SnTa₃S₆ (P6₃/mcm, No. 193)
functional: r²SCAN
net spin moment: 0.0 μB per atom